1. GeSc2SeTe3 in Imm2, (010) surface, 8.7 Å film: DFT (r2SCAN) VBM depth below vacuum 4.5 eV
2. AgCu5Sn2 in Amm2, orthorhombic, Li atom occupying a Cu lattice site (site 1 of 3), sublattice concentration 1/20: DFT-PBEsol lattice parameter a 4.324 Å, lattice parameter b 5.631 Å, cell length c 9.634 Å, average nearest-neighbor distance at the 12-coordinate dopant site 2.757 Å, change in average atomic volume 0.223 %